First-principles data

With binary-encounter-Bethe (BEB) theory on G0W0 levels//ωB97X-D3(BJ), we obtain for gaseous GaMe2(NSi2H6) (name: (disilylamido)dimethylgallium) (remark: not checked against measurements) a total electron-impact ionization cross section at 10 eV of 0.0330 Å², a total electron-impact ionization cross section at 12 eV of 0.629 Å², a total electron-impact ionization cross section at 15 eV of 3.02 Å², a total electron-impact ionization cross section at 20 eV of 8.05 Å², a total electron-impact ionization cross section at 30 eV of 14.7 Å² and a total electron-impact ionization cross section at 50 eV of 19.6 Å². With rev-vdW-DF2, we obtain for an ordered monolayer of the sulfonic acid C18H38O3S (R-SO3H → RSO3* + H*, R = octadecyl, H* on a surface anion) on clean MgO(100) (3.25 molecules per nm², 2 per cell) (remark: this kind of calculation missed its lab check; such changes were mostly too negative) a change in work function on coating (the step in the vacuum level, with no band bending) of 1.00 eV. Calculations on tungsten in an interstitial position (W_i) in ordered Mg0.75Cd0.25Te (space group #215) (an ordered alloy) with r²SCAN+rVV10 with HSE06 band edges (remark: a lower state may be missing) yield a zero phonon line (hole capture at charge +1) of 1.43 eV, a relaxation energy (hole capture at charge +1) of 0.21 eV, a mean phonon energy (hole capture at charge +1) of 26 meV, a lower bound on the Huang Rhys factor (hole capture at charge +1) of 7.9, a classical barrier to nonradiative capture (hole capture at charge +1) of 1.78 eV and an emission width at 300 K (hole capture at charge +1) of 0.26 eV. Calculations on La migration by the vacancy mechanism in Ta2C (space group P-3m1) (on Ta's site, paired with a vacancy of Ta) with PBEsol on r²SCAN geometries (remark: the same calculation in r2SCAN missed its lab check) yield an activation energy of diffusion at a fixed vacancy concentration of 2.14 eV. With HSE06 on r²SCAN geometries, we obtain for a Ga atom (bonded to 4 O; 3.58 Å from the defect) at interstitial H (charge -1; as H on metal; nearest metals Ga at 1.7 Å, In at 1.9 Å, In at 2.9 Å, In at 3.2 Å and Ga at 3.6 Å) in amorphous In-Ga oxide (In:Ga = 2:1) (remark: such values missed their lab check; a learned potential made the glass; usually not the lowest form at this charge) a quadrupole coupling C_Q of ⁷¹Ga of 25.3 MHz. Calculations on an O atom (bonded to 1 In, 1 Ga and 1 Zn; 2.66 Å from the defect) at an O vacancy holding one H (charge -1; as H on metal; the missing O was bonded to 1 Ga and 3 Zn; nearest metals Zn at 1.5 Å, Ga at 1.7 Å, Zn at 2.0 Å, Zn at 2.3 Å and Ga at 3.4 Å) in In-Ga-Zn oxide (amorphous, 1:3:6 metal atomic ratio) with r²SCAN (remark: not checked against measurements; a learned potential made the glass; metals trap two of the electrons, and in HSE06 such forms are almost never as stable as charge +1; without the cell's charged background, about 0.2 eV higher per unit of positive charge; with the core hole its sign may differ) yield an initial-state O 1s binding-energy shift (relative to its element's mean in the defect-free film) of -0.34 eV and an initial-state O 1s binding-energy shift (relative to the same atom without the defect) of -0.10 eV. Calculations on atomic H adsorbed on Al-terminated γ-TiAl(110) precovered with 3.7 CH3CH(CH3)O per nm² (1.37 nm² cell) with r²SCAN+rVV10//rev-vdW-DF2 (remark: the same calculation in rev-vdW-DF2 missed its lab check on clean surfaces; the search may have missed a lower arrangement of the layer; the slab's lower magnetic state isn't used) yield a formation energy (against H2(g)) of -0.82 eV and a change in adsorption energy from the clean surface (positive if weaker) of -0.18 eV. With r²SCAN on HSE06 geometries, we obtain for interstitial Ir in monoclinic HfO2 (space group P21/c) (charge 0, spin 1/2, about C1 symmetry, nucleus: O with 4 Hf at 2.06 to 2.38 Å, 2.54 Å from the atom with the most spin) (remark: this charge is never the stable one; in a test radical the isotropic part was over 25% off the all-electron value) an isotropic ¹⁷O hyperfine coupling a of -8.53 MHz and an axial ¹⁷O hyperfine coupling b (A∥ = a + 2b) of -2.33 MHz. With r²SCAN on HSE06 geometries, we obtain for substitutional scandium on the lanthanum site (Sc_La) in A-type La2O3 (charge -1, spin 1/2, about Cs symmetry, nucleus: Sc with 4 O at 2.00 to 2.02 Å, part of the defect, 3.52 Å from the atom with the most spin) (remark: the cell is far too small for this state) a net spin on the atom (in its Voronoi cell) of 0.013 electrons. Calculations on LiF (space group #225) (in tension along [111], other stresses relaxed) with r²SCAN (remark: past the first instability in r2SCAN) yield a volume change (at 47.5% tensile strain) of 59.3 %, a volume change (at 50% tensile strain) of 64.4 %, a volume change (at 52.5% tensile strain) of 69.2 %, a volume change (at 55% tensile strain) of 74.2 % and a volume change (at 57.5% tensile strain) of 80.1 %. Calculations on the reaction iPr-amd* → CH3CH(CH3)NC(CH2)NCH(CH3)CH3* + H* on Co/Si-terminated CoSi2(110) (iPr-amd: N,N'-diisopropylacetamidinate) with rev-vdW-DF2 (remark: this method missed its lab check) yield an activation barrier from the adsorbed reactant of 1.01 eV. With ωB97M-V//r²SCAN+rVV10, we obtain for the reaction Ga(NH2)2* + F* → Ga vacancy + GaF(NH2)2(g) at a top Ga atom (originally bonded to 3 F and 2 O) on fluorinated β-Ga2O3(010), with 11.6 F per nm² (1.37 nm² cell) (remark: not checked against measurements; the surface is metastable, as it has a lower form) a desorption energy of the etch product of 6.15 eV. With PBEsol on HSE06 geometries, we obtain for a calcium–vacancy defect pair (Ca_Zr–V_O) in monoclinic ZrO2 (charge -1, spin 1/2, on the O site with 3 Zr at a mean 2.09 Å, about C1 symmetry, nucleus: Zr with 6 O at 2.04 to 2.26 Å, with the most spin) (remark: not checked against measurements) a quadrupole coupling eQVzz/h of ⁹¹Zr of -48.8 MHz. Calculations on the gas-phase ligand exchange IrCl(CO)3 + SiH2Cl2 → IrH(CO)3 + SiHCl3 with PW6B95-D3(BJ)//ωB97X-D3(BJ) (remark: not checked against measurements) yield a reaction enthalpy at 298 K of -23.7 kJ/mol. With harmonic transition-state theory on RPBE//rev-vdW-DF2, we obtain for the elementary step SiH4* → SiH3* + H* on the Si termination of tetragonal WSi2(112) at 14.5 nm⁻² O precoverage (1.24 nm² cell) (remark: the surface itself rearranges; the layer has a lower arrangement that the search missed; the barrier may be too high, as the path starts above the reactants' lowest state; the layer rearranges into a higher form than its reference, and a lower one may exist; may include a further rebuilding of the surface; the reactant is unbound in this method, so this means little) a log10 of the forward rate constant in s⁻¹ (200 °C) of -14.3, a log10 of the forward rate constant in s⁻¹ (300 °C) of -9.7 and a log10 of the forward rate constant in s⁻¹ (400 °C) of -6.5. Calculations on an O atom (bonded to 1 In and 2 Ga; 3.33 Å from the defect) at an O vacancy (charge +2; the missing O was bonded to 2 In and 1 Ga; nearest metals Ga at 2.1 Å, In at 2.2 Å, In at 2.4 Å, Ga at 2.9 Å and Ga at 3.4 Å) in amorphous ternary oxide containing indium and gallium in a mole ratio of 1 to 2 with HSE06 on r²SCAN geometries (remark: such values missed their lab check; a learned potential made the glass) yield a quadrupole coupling C_Q of ¹⁷O of 5.57 MHz.